Simulation summary

[DFT (LDA)] HgMoF6 [Fm-3m] (remark: doubtful: it includes the strain energy of another functional's geometry): relative energy vs. the R-3 polymorph = 160.5 meV atom⁻¹
[DFT-HSE06] RbGeCl3 [Amm2]: relative energy vs. the R-3 polymorph = 17.60 meV atom⁻¹
[SCAN] Ba2LuBiO6 [C2/m]: relative energy vs. the R-3 polymorph = -0.08 meV atom⁻¹
[MS1] Sr3Bi2 [P-3m1] (remark: doubtful: it includes the strain energy of another functional's geometry): relative energy vs. the R-3 polymorph = 28.17 meV atom⁻¹